Formula  Symmetry  Case  Functional  Remark  Result  experiment
Mo<sub>2</sub>Pt<sub>3</sub>Pd  Pmm2, No. 25  biaxial ε<sub>∥</sub> = -1%, (001) plane  DFT (r2SCAN)  -  density of states within about 0.2 eV of the Fermi level 0.574 states/eV per atom  -
BiRuO<sub>3</sub>  R3c, No. 161  -  DFT (PBEsol)  -  density of states within about 0.2 eV of the Fermi level 0.705 states/eV per atom  -
TaNbC2  R-3m  -  DFT (LDA)  -  density of states within about 0.2 eV of the Fermi level 0.352 states/eV per atom; mean Fermi velocity 7.272 10⁵ m/s  -
RuPb<sub>2</sub>TaO<sub>6</sub>  Fm-3m, No. 225  -  DFT (r2SCAN)  -  density of states within about 0.2 eV of the Fermi level 0.309 states/eV per atom; spin polarisation near the Fermi level -99.77 %; largest spin moment on one atom 0.800 μB  -
LaCuAl<sub>3</sub>  I4mm, No. 107  -  DFT (PBEsol)  -  density of states within about 0.2 eV of the Fermi level 0.277 states/eV per atom  -
ordered Ge<sub>0.75</sub>Sn<sub>0.25</sub>  Fm-3m, No. 225  -  LAK  -  density of states within about 0.2 eV of the Fermi level 0.523 states/eV per atom; mean Fermi velocity 12.48 10⁵ m/s  -
NbAlN<sub>2</sub>  P-3m1, No. 164  biaxial ε<sub>∥</sub> = +1.2%, (0001) plane  DFT (PBEsol)  -  density of states within about 0.2 eV of the Fermi level 0.277 states/eV per atom  -
CdZnNI  R3m  on the lattice of MgZnNI  DFT (PBE)  -  density of states within about 0.2 eV of the Fermi level 0.124 states/eV per atom  -
Hf<sub>3</sub>Ru<sub>3</sub>BiAs<sub>2</sub>  P3, No. 143  biaxial ε<sub>∥</sub> = +1.5%, (0001) plane  DFT (PBE)  -  density of states within about 0.2 eV of the Fermi level 0.552 states/eV per atom  -
Cu  -  -  WC  -  density of states within about 0.2 eV of the Fermi level 0.286 states/eV per atom; mean Fermi velocity 11.34 10⁵ m/s  -
CoSe  P6<sub>3</sub>/mmc, No. 194  at p = 6 GPa  rSCAN  -  density of states within about 0.2 eV of the Fermi level 0.742 states/eV per atom; mean Fermi velocity 3.624 10⁵ m/s  -
Ru  Fm-3m  at 4 GPa  DFT (PBE)  -  density of states within about 0.2 eV of the Fermi level 1.093 states/eV per atom; enthalpy relative to the hcp structure 120.5 meV/atom; shear modulus (Hill average) 193.0 GPa; Young's modulus (Hill average) 484.6 GPa  Ru (P63/mmc) at ambient pressure: shear modulus = 172 GPa, Young's modulus = 430 GPa
AlCu  P-6m2, No. 187  uniaxial ε_[1-100] = +2%, ε<sub>⊥</sub> = 0  DFT (PBE)  -  density of states within about 0.2 eV of the Fermi level 0.251 states/eV per atom; mean Fermi velocity 8.551 10⁵ m/s; energy relative to the unstrained cell 2.400 meV/atom; uniaxial stress, positive in tension 2.964 GPa  -
TiNb4CN4  C2/m  -  r2SCAN+rVV10  -  density of states within about 0.2 eV of the Fermi level 0.395 states/eV per atom  -
Cr<sub>2</sub>FeRuN  P4/mmm, No. 123  at p = 4.5 GPa  DFT (PBE)  -  density of states within about 0.2 eV of the Fermi level 1.237 states/eV per atom  -
Au<sub>2</sub>CuSn  P-6m2, No. 187  -  rSCAN  -  density of states within about 0.2 eV of the Fermi level 0.332 states/eV per atom; mean Fermi velocity 9.850 10⁵ m/s  -
Rh  -  -  DFT (LDA)  -  density of states within about 0.2 eV of the Fermi level 1.223 states/eV per atom; mean Fermi velocity 6.407 10⁵ m/s; shear modulus (Hill average) 184.0 GPa; Young's modulus (Hill average) 462.8 GPa; elastic constant C11 503.2 GPa; elastic constant C12 226.2 GPa  shear modulus = 147 GPa (fcc), Young's modulus = 379 GPa (fcc), C11 = 413 GPa (single crystal), C12 = 194 GPa (single crystal)
ordered Hf<sub>0.5</sub>Zr<sub>0.5</sub>N  P-6m2, No. 187  -  DFT (LDA)  -  density of states within about 0.2 eV of the Fermi level 0.252 states/eV per atom  -
NaAuTe  Cmcm, No. 63  with the lattice vectors of CuAuTe  DFT (r2SCAN)  -  density of states within about 0.2 eV of the Fermi level 0.211 states/eV per atom  -
InGa<sub>2</sub>N<sub>2</sub>Sb  Imm2, No. 44  biaxial ε<sub>∥</sub> = +2%, (001) plane  RPBE+D3  -  density of states within about 0.2 eV of the Fermi level 0.201 states/eV per atom  -
C3Si5  R3m  -  DFT (PBEsol)  -  density of states within about 0.2 eV of the Fermi level 0.199 states/eV per atom  -
GeCSi<sub>6</sub>  Pm, No. 6  biaxial ε<sub>∥</sub> = -3%, (001) plane  GFN1-xTB (tight binding)  -  density of states within about 0.2 eV of the Fermi level 0.165 states/eV per atom; energy relative to the unstrained cell 20.69 meV/atom; mean in-plane stress, positive in tension -5.619 GPa  -
InSbTe3  -  sheet, +1.5% biaxial strain in its plane  DFT (r2SCAN)  doubtful  density of states within about 0.2 eV of the Fermi level 0.068 states/eV per atom  -
LiGa2As2  Cmmm  -  DFT (PBEsol)  doubtful  density of states within about 0.2 eV of the Fermi level 0.411 states/eV per atom  -